* solid Al(iPr-amd)2Cl, molecular crystal, space group C2/c, 2 formula units per primitive cell, hypothetical packing copied from the Ga analogue: r²SCAN+rVV10//rev-vdW-DF2 (remark: the same calculation in rev-vdW-DF2 missed its lab check on differences between like compounds) static sublimation energy (no vibrations) 146.3 kJ/mol, sublimation enthalpy at 298 K (estimated as the static energy minus 2RT) 141.3 kJ/mol
* Tl at the Σ9 symmetric tilt grain boundary with [1-10] tilt axis and (221) habit plane in fcc Au, one solute atom per 0.77 nm²: RPBE (remark: only its sign in r2SCAN was checked against measurements) Rice-Wang change in the work of separation per solute atom (negative if embrittling) (solute at its most stable site on either fracture surface) -0.83 eV
* the gas-phase dissociation Ir(allyl)2 → Ir(allyl) + allyl: r²SCAN-D4//ωB97X-D3(BJ) (remark: not checked against measurements) bond dissociation energy at 0 K 3.62 eV
* zinc blende AlN with Zn on 16.7% of the cation sites and V on 8.33% of the cation sites, stress-free, one quasi-random Al36Zn8V4N48 cell: r²SCAN+rVV10 effective coordination number of Al 3.9, mean bond length of Al 1.886 Å, effective coordination number of V 3.9, mean bond length of V 1.819 Å, effective coordination number of Zn 3.7, mean bond length of Zn 2.005 Å
* Ga2O3 glass, reaction Ga-O + H2O → Ga-OH + H-O of one molecule with one Ga-O bond, at one 1.84 Å bond picked as typical, with the attacked Ga bonded to 4 O, and the leaving O to 3 Ga at angles of 114° and 114° to the bond: transition-state theory on r²SCAN+rVV10 (remark: not checked against measurements; a learned potential made the glass; other bonds change too; may be several orders of magnitude too high; the search is unsure in glasses with a metal; the attacked bond doesn't fully break; no tunnelling or back reaction) log10 of the rate constant in s⁻¹ (once the molecule is beside the bond, 25 °C) -9.9, log10 of the rate per bond in s⁻¹ (in equilibrium with the gas at 1 bar, 25 °C) -26.0
* diamond (C), arsenic on a lattice site paired with a hydrogen interstitial, charge 0, C3v symmetry, local vibrational mode: the 2nd highest of 2, 2-fold degenerate: DFT (r2SCAN) share of the mode's kinetic energy (on the defect's H) 0.94
* monoclinic HfO2 [P21/c], missing hafnium atom paired with a missing oxygen atom, charge -2, on the O site with 3 Hf at 2.04 to 2.14 Å: DFT (r2SCAN) (remark: such values missed their lab check) initial-state O 1s binding-energy shift from the perfect crystal (one atom 3.1 Å from the defect's centre, the 2nd highest in value of 3 sorts there) -0.10 eV, initial-state O 1s binding-energy shift from the perfect crystal (one atom 3.1 Å from the defect's centre, the highest in value of 3 sorts there) 0.17 eV, initial-state O 1s binding-energy shift from the perfect crystal (mean over 2 atoms 3.3 Å from the defect's centre, the lower in value of 2 sorts there) -1.21 eV, initial-state O 1s binding-energy shift from the perfect crystal (one atom 3.3 Å from the defect's centre, the higher in value of 2 sorts there) -0.28 eV, initial-state O 1s binding-energy shift from the perfect crystal (one atom 4.1 Å from the defect's centre) -0.24 eV
* bare W(110) versus amorphous Si3N4 with surface densities of 4.3 nm⁻² NH2 and 4.3 nm⁻² NH, initial uptake of tetrakis(dimethylamido)hafnium after the inhibitor trimethoxy(phenyl)silane (100 Pa; a layer with a one-molecule gap in each cell wherever it stays), precursor at 10 Pa: transition-state theory on optB88-vdW//r²SCAN+rVV10 (no better than guessing on published processes) (remark: r2SCAN+rVV10 missed its lab check on sticking probabilities; first steps on ideal surfaces, not a film's selectivity; one patch of a glass that a learned potential made; the slab has a lower form; this approach missed its lab check on selectivity; uptake on W(110) may be too high) log10 of the uptake rate on W(110) over that on Si3N4 (150 °C) 0.3, log10 of the uptake rate on W(110) over that on Si3N4 (250 °C) 1.9, log10 of the uptake rate on W(110) over that on Si3N4 (350 °C) 3.3
* Cl + Tl system (two neutral atoms in free space), lowest electronic state found, relative to the separate atoms: scalar-relativistic MP2 (remark: not checked against measurements; lacks spin-orbit coupling, which matters here) interaction energy (1 Å apart) 156.7 eV, interaction energy (1.1 Å apart) 102.0 eV, interaction energy (1.2 Å apart) 67.17 eV, interaction energy (1.3 Å apart) 44.05 eV, interaction energy (1.4 Å apart) 28.36 eV, interaction energy (1.5 Å apart) 17.59 eV
* bare AlN(10-10), Cl atom (in CH3AlCl; bonded to Al, and to Al of the surface) of reacted AlMe2Cl (split into CH3AlCl (on Al and N) and CH3 (on Al)), coverage 1.08 per nm²: r²SCAN+rVV10 (remark: other products may be lower) bond length Cl-Al 2.34 Å, bond length Cl-Al (to the surface) 2.37 Å, height above the adsorbate-free surface's top heavy atom 2.0 Å
* the reaction CH2C* → CHC* + H* on Si-terminated tetragonal WSi2(112): harmonic transition-state theory on RPBE//rev-vdW-DF2 log10 of the backward rate constant in s⁻¹ (300 °C, per site at unit coverages) 1.5
* amorphous In-Ga-Zn-O (In:Ga:Zn = 2:3:1), O atom (neighbours Ga at 1.85 Å (which has 4 O), Ga at 1.86 Å (4 O), In at 2.13 Å (5 O); 3.92 Å from the defect) at an O vacancy (charge 0; the missing O was bonded to 1 In and 3 Ga; nearest metals In at 1.8 Å, Ga at 2.0 Å, Ga at 2.3 Å, Ga at 2.3 Å and Zn at 3.5 Å): LAK ΔSCF on r²SCAN geometries (remark: not checked against measurements; a learned potential made the glass) core-level O 1s binding-energy shift (relative to its element's mean in the defect-free film) 0.43 eV
* amorphous In-Ga-Zn-O (In:Ga:Zn = 2:1:2), O atom (bonded to 3 In and 1 Ga; 3.69 Å from the defect) at interstitial H (charge +1; as a hydroxyl; nearest metals In at 2.6 Å, Zn at 2.7 Å, In at 2.7 Å, In at 2.7 Å and In at 2.8 Å): DFT (r2SCAN) (remark: not checked against measurements; a learned potential made the glass; without the cell's charged background, about 0.2 eV higher per unit of positive charge; with the core hole its sign may differ) initial-state O 1s binding-energy shift (relative to its element's mean in the defect-free film) -0.02 eV, initial-state O 1s binding-energy shift (relative to the same atom without the defect) 0.10 eV
* ceria (CeO2) [Fm-3m], Na on Ce's site: r²SCAN with HSE06 band edges zero phonon line (electron capture at charge 0) 2.19 eV, relaxation energy (electron capture at charge 0) 0.80 eV, mean phonon energy (electron capture at charge 0) 83 meV, lower bound on the Huang Rhys factor (electron capture at charge 0) 9.6, classical barrier to nonradiative capture (electron capture at charge 0) 0.61 eV, emission width at 300 K (electron capture at charge 0) 0.63 eV
* gas-phase reaction Ti(SiH3)(OMe)3 → Ti(SiH3)(OMe)2 + OMe: ωB97M-V//PBE0-D3(BJ) (remark: not checked against measurements; unsure, as CCSD(T) disagrees) bond dissociation enthalpy at 298 K 406.5 kJ/mol, Gibbs energy of reaction at 298 K and 1 bar 351 kJ/mol, Gibbs energy of reaction at 500 K and 1 bar 311 kJ/mol, Gibbs energy of reaction at 700 K and 1 bar 270 kJ/mol
* reaction Cu(acac)* → Cu(CH3C(O)CHC(CH2)O)* + H* on Cu(111), acac: acetylacetonate: rev-vdW-DF2 (remark: this method puts whole depositions too far uphill) reaction energy (each species adsorbed separately) 0.59 eV
* aqueous [VO(O2)2(H2O)]⁻ ion, roughly pentagonal pyramidal, singlet, ligand bound by 4 O; ligand, in any protonation state: peroxide: ωB97M-V/SMD//B3LYP-D4 with no outer waters lowest Wiberg bond order from V to the ligand's O 0.67, highest Wiberg bond order from V to the ligand's O 0.72, Wiberg bond order from V to oxo 1.89, Wiberg bond order from V to water 0.28
* ZnInGaO4 [R3m], arsenic substituting for zinc, ordered model, charge +1: hybrid DFT (HSE06) (remark: its small supercell probably lowers the symmetry) on-site force constant of As (softest direction) 19.6 eV/Å², on-site force constant of As (intermediate direction) 20.6 eV/Å², on-site force constant of As (stiffest direction) 23.9 eV/Å²
* non-crystalline In-Ga oxide of metal composition In:Ga = 3:1, O atom (bonded to 3 In at 2.06 to 2.11 Å) (the lower in coupling of 2 such), defect-free, quenched sample 2: DFT (r2SCAN) (remark: such values missed their lab check; a learned potential made the glass) quadrupole coupling C_Q of ¹⁷O 5.10 MHz, field-gradient asymmetry η 0.61
* the reaction Si3H8* + Cl* → SiH3SiH2SiH2* + HCl* on Si-terminated MnP-type RhSi(011) (axes b < a < c): harmonic transition-state theory on RPBE//rev-vdW-DF2 (remark: only an estimate, as no saddle converged) log10 of the forward rate constant in s⁻¹ (200 °C, per site at unit coverages) 1.5, log10 of the forward rate constant in s⁻¹ (300 °C, per site at unit coverages) 3.7, log10 of the forward rate constant in s⁻¹ (400 °C, per site at unit coverages) 5.3, log10 of the backward rate constant in s⁻¹ (300 °C, per site at unit coverages) 5.2
* HfSiO4 [I41/amd], titanium substituting for hafnium, in its lowest form at each charge: hybrid DFT (HSE06) (remark: the supercell may bias an open shell's anisotropy; not checked against measurements) lowest principal value of the elastic dipole (positive if it expands the crystal) (charge -2, Fermi level at the valence band top) 7.3 eV, middle principal value of the elastic dipole (positive if it expands the crystal) (charge -2, Fermi level at the valence band top) 9.6 eV, highest principal value of the elastic dipole (positive if it expands the crystal) (charge -2, Fermi level at the valence band top) 14.0 eV
* amorphous In-Ga-Zn-O (In:Ga:Zn = 1:3:2), O atom (bonded to 2 Ga and 1 Zn; 2.93 Å from the defect) at an O vacancy (charge 0; the missing O was bonded to 2 Ga and 1 Zn; nearest metals Ga at 1.5 Å, Ga at 1.8 Å, Zn at 2.7 Å, Ga at 3.4 Å and Zn at 3.5 Å): HSE06 on r²SCAN geometries (remark: such values missed their lab check; a learned potential made the glass) quadrupole coupling C_Q of ¹⁷O 6.16 MHz
* SiO2 glass, reaction Si-O + HCl → Si-Cl + H-O of one molecule with one Si-O bond, at one 1.63 Å bond picked for a low transition state, with the attacked Si bonded to 4 O, and the leaving O to 2 Si at an angle of 122° to the bond: r²SCAN+rVV10 (remark: a learned potential made the glass; the highest of 2 saddles; rough, as the saddle's unstable mode wasn't resolved) zero-point correction to the transition-state energy (relative to the free gas and the empty glass) 0.08 eV
* adsorbed CH3 on Al/Co-terminated CoAl(110): r²SCAN+rVV10//rev-vdW-DF2 (remark: the same calculation in rev-vdW-DF2 missed its lab check; the slab's lower magnetic state isn't used) adsorption energy (negative if bound) -2.32 eV, formation energy (against CH4(g) and H2(g)) 0.03 eV
* RuTi [Pm-3m], hydrogen diffusing interstitially, no tunneling: RPBE + harmonic transition-state theory on rescaled r²SCAN geometries and vibrations (remark: not checked against measurements) log10 of the diffusivity in m²/s (100 °C) -11.0, log10 of the diffusivity in m²/s (400 °C) -9.1, log10 of the diffusivity in m²/s (800 °C) -8.2, activation energy of diffusion (Arrhenius slope at 400 °C) 0.32 eV, log10 of the diffusion prefactor D0 in m²/s (400 °C) -6.7
* polar Pca2₁ phase of Hf0.5Zr0.5O2 with 3.12 cat.% Mg and compensating vacancies on 1.56% of O sites, stress-free, one quasi-random Zr16Hf15MgO63 cell, uniform polarization reversal with the polar and spacer layers swapping roles: r²SCAN+rVV10 (remark: another path to the same state is lower) volume per cation site (at the transition state) 35.70 Å³, calculated band gap (at the transition state) 4.28 eV
* NbIr [P4/mmm]: LAK (remark: not checked against measurements; the lattice has imaginary phonons at 295 K in one or more functionals) product ρλ of resistivity and mean free path (constant mean free path, along a) 5.79 ×10⁻¹⁶ Ω m², product ρλ of resistivity and mean free path (constant mean free path, along c) 6.38 ×10⁻¹⁶ Ω m², product ρλ of resistivity and mean free path (constant mean free path, averaged over directions) 5.97 ×10⁻¹⁶ Ω m²
* interstitial K in Si-rich a-SiN:H (13 at.% H), Fermi level at mid-gap: DFT (r2SCAN) (remark: not checked against measurements; the glass is a bond-switching model) most stable charge state 1 e
* β-Si3N4(0001) with 6.0 NH2 and 6.0 NH per nm², reaction N-SiH2Cl* + N2H4 → N-SiH2(NHNH2)* + HCl (co-reactant's ligand exchange; following N-H* + SiH2Cl2 → N-SiH2Cl* + HCl; the grafted Si is bonded to one NH of the surface), 1.50 nm² cell: RPBE//r²SCAN+rVV10 (remark: r2SCAN+rVV10 missed its lab check on barriers) activation barrier (from the adsorbed state) 0.56 eV, transition-state energy (relative to the separated reactants) 0.72 eV
* the gas-phase insertion MoCl5 + SiF2 → Mo(SiClF2)Cl4: PBE0-D3(BJ)//ωB97X-D3(BJ) (remark: the same calculation in ωB97M-V missed its lab check on transition metals' reaction enthalpies) reaction enthalpy at 298 K -194.5 kJ/mol
* pristine Co(0001), C atom (in C2H6Si; bonded to 3 H and Si; one of 2 alike) of reacted SiMe3Cl (split into C2H6Si (on Co), CH3 (on Co) and Cl (on Co)), coverage 1.19 per nm²: r²SCAN ΔSCF on r²SCAN+rVV10 geometries (remark: its lab check passed, but had no case like this; other products may be lower) core-level C 1s binding energy (from the Fermi level, calibrated to one measured line) 283.73 eV
* amorphous In-Ga-Zn-O (In:Ga:Zn = 1:3:6), O atom (neighbours Ga at 1.80 Å (which has 4 O), Zn at 1.93 Å (4 O), Zn at 1.99 Å (4 O); 3.05 Å from the defect) at interstitial H (charge -1; as H on metal; nearest metals Ga at 1.6 Å, Zn at 2.0 Å, Zn at 2.1 Å, Zn at 3.2 Å and Zn at 3.3 Å): LAK ΔSCF on r²SCAN geometries (remark: not checked against measurements; a learned potential made the glass; usually not the lowest form at this charge; without the cell's charged background, about 0.2 eV higher per unit of positive charge) core-level O 1s binding-energy shift (relative to its element's mean in the defect-free film) -0.45 eV